Calculations on dissolved Ti in RuSi (Pm-3m) (rich limits set by the pure elements or spontaneous vacancies, ignoring other compounds) with PBEsol on r²SCAN geometries (remark: the same calculation in r2SCAN missed its lab check; this route is in doubt) yield an equilibrium activation energy of diffusion by Ru vacancies, from its most stable site (Ru-rich) of 7.31 eV and an equilibrium activation energy of diffusion by Ru vacancies, from its most stable site (Si-rich) of 4.55 eV.
With r2SCAN meta-GGA, we obtain for Li impurity in Ru-Ti compound RuTi (No. 221) (chemical potentials bounded by the elemental phases or spontaneous vacancy formation, competing compounds not considered) (remark: this method missed its lab check; this route is in doubt) an equilibrium activation energy of diffusion by Ru vacancies, from its most stable site (Ru-rich) of 9.14 eV and an equilibrium activation energy of diffusion by Ru vacancies, from its most stable site (Ti-rich) of 5.38 eV.
Calculations on V impurity in Ru-Al compound Ru₂Al₃ (No. 139) (chemical potentials bounded by the elemental phases or spontaneous vacancy formation, competing compounds not considered) with optB86b-vdW on r²SCAN geometries (remark: the same calculation in r2SCAN missed its lab check; this route is in doubt) yield an equilibrium activation energy of diffusion by Ru vacancies, from its most stable site (Ru-rich) of 7.50 eV and an equilibrium activation energy of diffusion by Ru vacancies, from its most stable site (Al-rich) of 3.69 eV.